GGA-PBEsol gives tetragonal (P42/nmc) HfO2 (clamped to the polar phase's (111) plane at 0% biaxial strain, in its own lowest orientation) (remark: the same calculation in r2SCAN+rVV10 missed its lab check) an energy difference from the polar Pca2_1 film, E − E_film(Pca2_1) of 75.9 meV per formula unit.